Computed values

AgCuAl₂Te₄ (space group I-4, tetragonal) by r2SCAN meta-GGA => density 5.26 g/cm³, energy above competing phases 7 meV/atom, cohesive energy 3.30 eV/atom
Ba₂Cu₂Cd₂S₅ (space group C2/m, monoclinic) by r2SCAN+rVV10 => density 5.24 g/cm³, energy above competing phases 3 meV/atom, cohesive energy 4.06 eV/atom
Ti₂Ni₃Ge (space group P6₃/mmc, hexagonal) by r2SCAN meta-GGA => density 7.45 g/cm³, energy above competing phases 87 meV/atom, cohesive energy 5.05 eV/atom, states at Fermi level 0.88 per eV per atom
Pd₅Hg₃ (space group Cmmm, orthorhombic) by r2SCAN meta-GGA => density 13.97 g/cm³, energy above competing phases -5 meV/atom, cohesive energy 2.95 eV/atom, states at Fermi level 0.29 per eV per atom
AgCu₇In₈S₁₆ (space group I-4, tetragonal) by HSE06 hybrid DFT => density 4.70 g/cm³, energy above competing phases 4 meV/atom
Sc₂TlP (space group R-3m, rhombohedral) by HSE06 hybrid DFT => density 6.15 g/cm³, energy above competing phases -16 meV/atom
Mo₁₃Cr₃ (space group Amm2, orthorhombic) by r2SCAN meta-GGA => density 9.64 g/cm³, energy above competing phases 88 meV/atom, cohesive energy 5.14 eV/atom, states at Fermi level 0.41 per eV per atom
K₂BaBi₃O₉ (space group P-3m1, trigonal) by r2SCAN meta-GGA => density 7.16 g/cm³, energy above competing phases 2 meV/atom, cohesive energy 3.94 eV/atom, states at Fermi level 0.05 per eV per atom
Li₂PdO₃ (space group C2/m, monoclinic) by r2SCAN+rVV10 => density 5.24 g/cm³, cohesive energy 4.19 eV/atom
Ca3Cd3Ga8 (space group Immm) by r2SCAN meta-GGA => density 5.85 g/cm³, energy above competing phases 8 meV/atom, cohesive energy 2.70 eV/atom, states at Fermi level 0.24 per eV per atom
ScIrSb (space group F-43m) by r2SCAN+rVV10 => density 9.58 g/cm³, energy above competing phases -68 meV/atom, cohesive energy 5.82 eV/atom, states at Fermi level 0.81 per eV per atom
CdGaAsS (space group R3m, rhombohedral) by r2SCAN+rVV10 => density 5.08 g/cm³, energy above competing phases 11 meV/atom, cohesive energy 3.22 eV/atom
LiPr2Ir2 (space group Immm) by r2SCAN meta-GGA => density 10.38 g/cm³, energy above competing phases -15 meV/atom, states at Fermi level 0.52 per eV per atom
Lu₇Nb₈AlC₁₆ (space group P-1, triclinic), no spin by r2SCAN meta-GGA => density 9.22 g/cm³, cohesive energy 7.06 eV/atom, states at Fermi level 0.15 per eV per atom
Y10Ge3Si3 (space group P-62m) by r2SCAN meta-GGA => density 4.95 g/cm³, energy above competing phases 0 meV/atom, cohesive energy 5.03 eV/atom, states at Fermi level 0.50 per eV per atom
Lu2SI2 (space group R-3m) by r2SCAN+rVV10 => density 7.61 g/cm³, energy above competing phases -23 meV/atom, cohesive energy 4.72 eV/atom, states at Fermi level 0.22 per eV per atom